DFT results

Li4UO5 (space group I4/m), +2.25% biaxial strain in the (001) plane, other dimensions held / PBEsol / static dielectric constant 18.8
CdPb4SeTe4 (space group I4/mmm) / PBEsol / extinction coefficient k at 193 nm 1.607
Ni7PdSi8 (space group Cm), -1% biaxial strain in the (010) plane / r²SCAN / maximum distance from Ni to its first-shell neighbors 2.715 Å / strain along the (010) plane normal 1.288 %
GeMgO4Zn (space group Cm) / MACE-MPA-0+D3(BJ) (machine-learned potential) / VRH shear modulus G 57.94 GPa / E_VRH 153.8 GPa / Voigt-Reuss-Hill Poisson ratio ν_VRH 0.328 / vL (polycrystal) 6.930 km/s / S-wave velocity of the polycrystalline material 3.509 km/s / θD^el 520.2 K
Al12MoNb2 (space group Cm), -0.5% uniaxial strain along [010] / r²SCAN / theoretical energy band gap 0.00 eV
C4SiTa2Ti (space group P3m1) / HSE06 / enthalpy of formation -0.11 eV per atom
CoTaTi2 (space group Ama2) / PBEsol / enthalpy of formation -0.16 eV per atom
ordered Ba0.25Sr0.25Ca0.5ZnSi (space group C2/m) / LDA (remark: doubtful) / DOS within ~0.4 eV of EF 0.258 states/eV per atom
BeGeNa2S4 (space group I-4) / PBEsol / volume per atom 20.4 Å³/atom
B8MnRe (space group P2/m), on the lattice of MnFeB8 / PBEsol+DMFT / largest long-lived d-shell local moment in the paramagnetic state 0.408 Bohr magnetons / largest instantaneous d-shell moment m_inst 1.755 Bohr magnetons / mass enhancement factor 1.534
Nb4W5Mo (space group P4/mmm) / HSE06 / theoretical energy band gap 0.00 eV
AlB2-type chromium diboride / TPSS / net magnetization 0.46 μB/atom
C2H6Zn (space group P2_1/c), at 1 GPa / rMGGAC / theoretical minimum direct energy gap 5.137 eV
neon (space group Fm-3m) / r²SCAN+D3(BJ) / VRH shear modulus G 2.33 GPa / E_VRH 5.92 GPa / stiffness matrix element C11 6.13 GPa / stiffness matrix element C12 3.39 GPa / stiffness matrix element C44 3.33 GPa
magnesium telluride (space group F-43m), at 4.5 GPa / WC / mh* (harmonic average over directions) 0.407 m_0
BaGe3Te4 (space group Pm), -0.75% biaxial strain in the (100) plane / r²SCAN / mh* (harmonic average over directions) 0.336 m_0 / energy difference ΔE with respect to the unstrained lattice 0.396 meV/atom / average in-plane stress (tensile positive) -0.251 GPa